First-principles data

r2SCAN meta-GGA gives TiK2F6 (space group P-3m1, #164) a lattice constant a of 5.700 Å, a lattice constant c of 4.603 Å, a density of 3.077 g/cm³, a mean distance to the nearest neighbour of 2.076 Å and a mean distance from K to its 12 nearest neighbours of 2.877 Å. Experiment gives TiK2F6 (P-3m1) a = 5.715, c = 4.656 Å (trigonal) and a density of 3.012 g/cm³ (trigonal). MACE-MPA-0 (machine-learned potential) predicts that a (11-20)-oriented surface of SmRbS2 (space group R-3m, #166) (6.2 Å thick layer) has a surface energy of 0.65 J/m². DFT (PBEsol) gives a (110)-oriented film of AlSc2Mg (approximately 7 Å thick, with Zn on the outermost Mg sites) a mean distance to the nearest neighbour of 2.889 Å, a height between the outermost atoms of 4.794 Å and a distance from a replaced site to the nearest atom of the rest of the film of 2.812 Å. PW91 gives a (111)-oriented film of Bi3Sr (approximately 12 Å thick, with Tl on the outermost Bi sites) (remark: doubtful) a density of states within about 0.2 eV of the Fermi level of 0.363 states/eV per atom. r2SCAN meta-GGA gives the (110) surface of B2 CoAl (space group Pm-3m) (11.9 Å film) a density of states within about 0.2 eV of the Fermi level of 0.426 states/eV per atom. DFT (PBE) gives a neutral missing Mg atom in ZnHgMg2O4 (space group Amm2, #38) (simulation box of 32 atoms) a calculated widest gap near the Fermi level of 0.771 eV and a calculated gap between filled and empty levels of 0.000 eV. DFT-LDA predicts that a S substitutional on N (site 2 of 2) in Zr4CN3 (space group C2/m, #12) (16.7% S-doped) (remark: doubtful: the average over energy may be far from the value at the Fermi level itself, and can even change the other way) has a density of states within about 0.4 eV of the Fermi level of 0.290 states/eV per atom. DFT (PBE) predicts that Ga5N2P2As (space group R3m, #160) has a density of states within about 0.2 eV of the Fermi level of 0.060 states/eV per atom. r2SCAN meta-GGA gives Y3ScGaInN6 (space group Cm) (remark: doubtful: it includes the strain energy of another functional's geometry) an energy of mixing from Y3Sc2InN6 and Y3Ga2InN6 in the Cm structure of -4.312 meV/atom. DFT (PBEsol) gives a (001)-oriented surface of TaScO4 (space group C2/m, #12) (13.0 Å thick layer) an electron affinity of 3.22 eV. DFT-LDA gives a Nb substitutional on Zr (site 1 of 2) in Tl2Zr3Mg3 (space group Amm2, #38) (8.33% Nb-doped) a lattice constant a of 4.841 Å, a lattice constant b of 6.575 Å, a lattice constant c of 10.48 Å, a mean distance from the doped site to its 12 nearest neighbours of 3.084 Å and a change in volume per atom of -0.829 %. DFT (PBE) predicts that the (010) surface of K2Au2GeSe4 (space group Fddd) (10.5 Å film) has an electron affinity of 3.64 eV. DFT (PBE) predicts that a (10-11)-oriented surface of Al3Cu2 (space group R-3m, #166) (9.8 Å thick layer) has a work function of 4.23 eV. DFT (PBEsol) predicts that TiWO4 (space group Imm2, #44) has a density of states within about 0.2 eV of the Fermi level of 0.292 states/eV per atom. DFT (PBEsol) predicts that FeCrO3 (space group R-3, #148) has a lattice constant a of 4.956 Å and a lattice constant c of 13.53 Å. DFT (PBEsol) predicts that neutral antisite Mn on the Zn sublattice in ZnMnTe2 (space group P-4m2, #115) (simulation box of 32 atoms) has a mean outward shift of the defect site's first shell of neighbours of 0.032 Å and a largest shift of a host atom of 0.036 Å.